Computed values

Crystal; Space group; System; Theory; Remark; Result
hexagonal TaB2 (tantalum diboride); P6/mmm, hexagonal; O_{i}, ground-state configuration, O adjacent to 2 B, O2 gas as the O reservoir; PBEsol on rescaled r2SCAN geometries; "not checked against measurements; the real crystal is probably full of vacancies, unlike this ideal one"; "solution energy (without zero-point energy) 1.67 eV; solution energy (with zero-point energy from r2SCAN) 1.75 eV"
Mo3Si; Pm-3n; Mn on Mo's site, rich limits set by the pure elements or spontaneous vacancies, ignoring other compounds; PBEsol on r2SCAN geometries; not checked against measurements; "solution energy (Mo-rich, Mn from bulk Mn) 0.53 eV; solution energy (Si-rich, Mn from bulk Mn) 0.03 eV"
orthorhombic RhSi (rhodium silicide); Pnma, orthorhombic; Al_{Rh}; optB86b-vdW on r2SCAN geometries; not checked against measurements; solution energy (against bulk Al and bulk Rh) 1.59 eV
tetragonal TiAlN2; I4_1/amd, tetragonal; one P atom captured by the Ti monovacancy, P neighboring 3 N, after a single Al hop from its own site to one normally held by Ti, counting the energy to form the vacancy, P2 gas as P source, removed Ti sent to its elemental reservoir; PBEsol on rescaled r2SCAN geometries; not checked against measurements; "solution energy (without zero-point energy) 4.67 eV; solution energy (with zero-point energy from r2SCAN) 4.71 eV"
Ti2N; P42/mnm; Y on Ti's site; RPBE on r2SCAN geometries; not checked against measurements; solution energy (against bulk Y and bulk Ti) 1.86 eV
tetragonal Ta4N5; I4/m, tetragonal; Mn_{Ta}; RPBE on r2SCAN geometries; not checked against measurements; solution energy (against bulk Mn and bulk Ta) 1.88 eV
cubic HfC (hafnium carbide); Fm-3m, cubic; Zn_{C}, chemical potentials bounded by the elemental phases or spontaneous vacancy formation, competing compounds not considered; RPBE on r2SCAN geometries; not checked against measurements; "solution energy (Hf-rich, Zn from bulk Zn) 2.59 eV; solution energy (C-rich, Zn from bulk Zn) 3.71 eV"
Ni2Al3; P-3m1; Mg on Ni's site; optB86b-vdW on r2SCAN geometries; not checked against measurements; solution energy (against bulk Mg and bulk Ni) 2.59 eV
hexagonal NbSi2 (niobium disilicide); P6_222, hexagonal; Au_{Si}, chemical potentials bounded by the elemental phases or spontaneous vacancy formation, competing compounds not considered; optB86b-vdW on r2SCAN geometries; not checked against measurements; "solution energy (Nb-rich, Au from bulk Au) 0.78 eV; solution energy (Si-rich, Au from bulk Au) 1.58 eV"
tetragonal CuAl2 (copper dialuminide); I4/mcm, tetragonal; Ca_{Cu}; RPBE on r2SCAN geometries; not checked against measurements; solution energy (against bulk Ca and bulk Cu) 2.76 eV
single interstitial Zr atom in a-Ni60Nb40; -; relaxed from the largest voids, site-averaged; r2SCAN; "not checked against measurements; a learned potential made the glass"; solution energy (against bulk Zr) 0.91 eV
cubic OsAl; Pm-3m, cubic; Si_{Al}, chemical potentials bounded by the elemental phases or spontaneous vacancy formation, competing compounds not considered; optB86b-vdW on r2SCAN geometries; not checked against measurements; "solution energy (Os-rich, Si from bulk Si) -0.94 eV; solution energy (Al-rich, Si from bulk Si) -0.20 eV"
cubic W (tungsten); Pm-3n, cubic; Ir_{W}, lowest-energy inequivalent site; r2SCAN; not checked against measurements; solution energy (against bulk Ir) -0.54 eV
one Ir atom inserted into an a-C:H network containing 36% hydrogen; -; charge state q = +1, electron chemical potential at midgap, average over the cells' most stable sites; PBEsol on r2SCAN geometries; "not checked against measurements; the glass is a bond-switching model; charge or spin leaves the guest in some cells"; "solution energy (against bulk Ir) 3.13 eV; solution energy (against a free Ir atom) -5.25 eV"
amorphous SiO2 containing one OH for every six silicon atoms (simulated as Si36O75H6); -; one NO molecule, most stable location in one simulation box, center-to-nearest-atom distance in undisturbed glass: 3.14 Å, shortest contact: N···H 2.10 Å; r2SCAN+rVV10; "not checked against measurements; the glass is a bond-switching model; the search can miss sites where the gas takes an electron or reacts"; "solution energy (from the free gas, negative if bound) -0.38 eV; zero-point correction to the solution energy 0.03 eV"
an extra Be atom in amorphous Pd80Si20; -; relaxed from the largest voids, mean over sites; RPBE on r2SCAN geometries; "not checked against measurements; a learned potential made the glass"; "solution energy (against bulk Be) -0.71 eV; solution energy at the easiest hop's saddle (against bulk Be) -0.13 eV"
single interstitial Ir atom in a-TiO2; -; charge state q = +1, electron chemical potential at midgap, average over the cells' most stable sites; r2SCAN; "not checked against measurements; a learned potential made the glass"; "solution energy (against bulk Ir) 1.34 eV; solution energy (against a free Ir atom) -5.77 eV"
MoP; P-6m2; Fe on Mo's site; PBEsol on r2SCAN geometries; not checked against measurements; solution energy (against bulk Fe and bulk Mo) 1.17 eV
TiAl3; I4/mmm; Be on Ti's site, rich limits set by the pure elements or spontaneous vacancies, ignoring other compounds; optB86b-vdW on r2SCAN geometries; not checked against measurements; "solution energy (Ti-rich, Be from bulk Be) 2.94 eV; solution energy (Al-rich, Be from bulk Be) 1.33 eV"
cubic AuAl2 (purple plague); Fm-3m, cubic; Mo_{Au}; PBEsol on r2SCAN geometries; not checked against measurements; solution energy (against bulk Mo and bulk Au) 3.20 eV
cubic CoSi2 (cobalt disilicide); Fm-3m, cubic; one F atom captured by the Co monovacancy, F coordination: 2 Si, incl. E_f(V_Co) vs. elemental Co, F source: HF, H2 released; r2SCAN+rVV10 on rescaled r2SCAN geometries; not checked against measurements; "solution energy (without zero-point energy) 2.89 eV; solution energy (with zero-point energy from r2SCAN) 2.83 eV"
single interstitial La atom in a-Y2Si2O7; -; charge state q = +2, electron chemical potential at midgap, average over the cells' most stable sites; r2SCAN+rVV10 on r2SCAN geometries; "not checked against measurements; a learned potential made the glass; charge or spin leaves the guest in some cells"; "solution energy (against bulk La) -3.05 eV; solution energy (against a free La atom) -7.27 eV"
Ta2O5 in the amorphous state; -; one triplet O2 molecule, lowest-energy interstitial site of one cell, centre 2.45 Å from the nearest pristine host atom, shortest nonbonded contact O···O 2.60 Å; rev-vdW-DF2 on r2SCAN+rVV10 geometries; "not checked against measurements; a learned potential made the glass; the search can miss sites where the gas takes an electron or reacts"; solution energy (from the free gas, negative if bound) 0.18 eV
cubic HfN (hafnium nitride); Fm-3m, cubic; In_{N}; optB86b-vdW on r2SCAN geometries; not checked against measurements; solution energy (against bulk In and N2) 11.01 eV
orthorhombic Ni2Si (dinickel silicide); Pnma, orthorhombic; Cu_{Si}, chemical potentials bounded by the elemental phases or spontaneous vacancy formation, competing compounds not considered; r2SCAN; not checked against measurements; "solution energy (Ni-rich, Cu from bulk Cu) -0.18 eV; solution energy (Si-rich, Cu from bulk Cu) 1.40 eV"
one Ge atom inserted into an a-C:H network containing 36% hydrogen; -; charge state q = +1, electron chemical potential at midgap, average over the cells' most stable sites; HSE06 on r2SCAN geometries; "not checked against measurements; the glass is a bond-switching model; charge or spin leaves the guest in some cells; the glass settled further in some cells"; solution energy (against a free Ge atom) -0.02 eV
Nb2N; P-31m; Na on Nb's site, rich limits set by the pure elements or spontaneous vacancies, ignoring other compounds; r2SCAN; not checked against measurements; "solution energy (Nb-rich, Na from bulk Na) 2.50 eV; solution energy (N-rich, Na from bulk Na) 0.92 eV"
cubic ScAl; Pm-3m, cubic; Mo_{Al}; PBEsol on r2SCAN geometries; not checked against measurements; solution energy (against bulk Mo and bulk Al) 0.21 eV
tetragonal NbAl3 (niobium trialuminide); I4/mmm, tetragonal; Cu_{Nb}; r2SCAN; not checked against measurements; solution energy (against bulk Cu and bulk Nb) 2.55 eV
Ta3N5 in the amorphous state; -; one He atom, most stable location in one simulation box, center-to-nearest-atom distance in undisturbed glass: 2.39 Å, shortest contact: He···N 2.46 Å; r2SCAN on r2SCAN+rVV10 geometries; "not checked against measurements; a learned potential made the glass; bonds of the glass change; counted from a lower form of the glass"; solution energy (from the free gas, negative if bound) 0.37 eV
orthorhombic MoN (molybdenum mononitride); Pnma, orthorhombic; one F atom captured by the Mo monovacancy, F at Mo vacancy, 2 Mo and 3 N neighbours, host N displaced off lattice sites, vacancy formation included, F2 gas and elemental Mo references; RPBE on rescaled r2SCAN geometries; "not checked against measurements; the defect's cell may have distorted, which slightly raises its energy"; "solution energy (without zero-point energy) 0.66 eV; solution energy (with zero-point energy from r2SCAN) 0.70 eV"
TaC; Fm-3m; Ar trapped at a vacancy of C, Ar next to 6 Ta and 12 C, including the vacancy's formation, Ar taken from Ar gas, removed C referred to the pure element; PBEsol on rescaled r2SCAN geometries; not checked against measurements; "solution energy (without zero-point energy) 9.47 eV; solution energy (with zero-point energy from r2SCAN) 9.51 eV"